stannite Cu2CdSiTe4 (I-42m)
functional: the study of doping limits (r2SCAN+rVV10, against HSE06's band edges)
EC − EF at the n-type doping limit: 0.765 eV
p-type dopability limit above the valence band edge: -0.08 eV